When O-deficient site (V_O) with added Cl close to the a-SiO2/a-InGaZnO4 interface (0.8 Å into the amorphous InGaZnO4 from interface 1) is calculated with TASK (remark: one site in one model; one charge is only metastable; the glass itself may hold the carrier; the same calculation in HSE06 missed its lab check), the thermodynamic charge-state transition energy (+3/+2) measured from the valence band top of amorphous InGaZnO4 is -0.86 eV and the thermodynamic charge-state transition energy (+2/+1) measured from the valence band top of amorphous InGaZnO4 is -0.47 eV. When O-deficient site (V_O) with added N close to the a-Al2O3/a-InGaZnO4 interface (5.1 Å into the amorphous Al2O3 from interface 2) is calculated with HISS (remark: one site in one model; a metastable level in HSE06; includes a wider rearrangement of the stack; the same calculation in HSE06 missed its lab check), the thermodynamic charge-state transition energy (+3/+2) measured from the valence band top of amorphous InGaZnO4 is 2.28 eV.